DFT results

V2Ir3Pt (No. 65) by r²SCAN → plasma energy 4.51 eV, root-mean-square Fermi velocity 4.16 ×10⁵ m/s, interconnect figure of merit ρλ 11.2 ×10⁻¹⁶ Ω m², minimum plasma frequency 4.10 eV, Drude plasma energy (maximum over directions) 5.00 eV, ρλ product along the best axis 9.62 ×10⁻¹⁶ Ω m²
Ba2Au3InGe4 (P-4m2) by r²SCAN → plasma energy 4.05 eV, root-mean-square Fermi velocity 6.89 ×10⁵ m/s, interconnect figure of merit ρλ 21.9 ×10⁻¹⁶ Ω m², minimum plasma frequency 2.47 eV, Drude plasma energy (maximum over directions) 4.64 eV, ρλ product along the best axis 17.1 ×10⁻¹⁶ Ω m²
HfTi2Pd2 (I4/mmm) by r²SCAN → plasma energy 4.24 eV, root-mean-square Fermi velocity 4.39 ×10⁵ m/s, interconnect figure of merit ρλ 12.7 ×10⁻¹⁶ Ω m², minimum plasma frequency 2.81 eV, Drude plasma energy (maximum over directions) 4.79 eV, ρλ product along the best axis 10.1 ×10⁻¹⁶ Ω m²
Sr2PdAl7 (P-4m2) by r²SCAN → plasma energy 4.42 eV, root-mean-square Fermi velocity 6.87 ×10⁵ m/s, interconnect figure of merit ρλ 18.4 ×10⁻¹⁶ Ω m², minimum plasma frequency 2.90 eV, Drude plasma energy (maximum over directions) 5.01 eV, ρλ product along the best axis 14.7 ×10⁻¹⁶ Ω m²
Mn3IrGe (No. 198) by r²SCAN → plasma energy 1.98 eV, root-mean-square Fermi velocity 2.17 ×10⁵ m/s, interconnect figure of merit ρλ 30.1 ×10⁻¹⁶ Ω m², spin polarization of the current 15 %
Hf2TiRh (No. 123) by r²SCAN → plasma energy 3.50 eV, root-mean-square Fermi velocity 4.29 ×10⁵ m/s, interconnect figure of merit ρλ 18.9 ×10⁻¹⁶ Ω m², minimum plasma frequency 3.10 eV, Drude plasma energy (maximum over directions) 4.18 eV, ρλ product along the best axis 15.1 ×10⁻¹⁶ Ω m²
Mn2CrGa (No. 123) by r²SCAN → plasma energy 4.62 eV, root-mean-square Fermi velocity 5.16 ×10⁵ m/s, interconnect figure of merit ρλ 13.4 ×10⁻¹⁶ Ω m², minimum plasma frequency 4.05 eV, Drude plasma energy (maximum over directions) 5.59 eV, ρλ product along the best axis 9.82 ×10⁻¹⁶ Ω m²
ScZrCSe (P-3m1) by r²SCAN → plasma energy 2.55 eV, root-mean-square Fermi velocity 4.18 ×10⁵ m/s, interconnect figure of merit ρλ 33.6 ×10⁻¹⁶ Ω m², minimum plasma frequency 0.70 eV, Drude plasma energy (maximum over directions) 3.09 eV, ρλ product along the best axis 23.0 ×10⁻¹⁶ Ω m²